Computed values

## amorphous InGaZnO₄, O atom (bonded to 1 In, 1 Ga and 2 Zn; 2.97 Å from the defect) at an O vacancy holding one H (charge +1; as H on metal; the missing O was bonded to 1 In and 2 Zn; nearest metals Zn at 2.0 Å, In at 2.1 Å, Zn at 2.3 Å, Ga at 2.8 Å and Ga at 3.0 Å)
r2SCAN results
remark: such values missed their lab check; a learned potential made the glass
NQCC C_Q for ¹⁷O: 3.51 MHz
η (EFG): 0.38